DFT results

Formula; Space group; Case; Method; Result
Ga2 S1 Te1; R-3m, no. 166; -; DFT-PBEsol; V/N 21 A^3/atom
Al4 Cu1 Ni3; R-3m, no. 166; (0001)-plane biaxial strain: +2%; rVV10; "D(E) averaged from about 0.2 eV below to about 0.2 eV above EF 0.355 states/eV per atom; total energy per atom referenced to zero strain 9.472 meV/atom"